monoclinic Sr2Ni2In3Sn3 in C2, #5 by r²SCAN+rVV10 => electronic density of states near the Fermi level (within about 0.4 eV) 0.400 states/eV per atom, excess enthalpy over a mechanical mixture of I4mm SrNiSn3 and I4mm SrNiIn3 -18.70 meV/atom
TaNb2Ru in F-43m by PET-OMat-S (machine-learned potential) => lowest optical phonon frequency at Γ (imaginary shown as negative) 165.4 cm^-1